Calculated properties

* triclinic TiNb$_{4}$WC$_{4}$ [P$\bar{1}$, triclinic], Mg-on-Ti substitution, 1 in 4: SevenNet-l3i5 (machine-learned potential) substitution energy 2.7 eV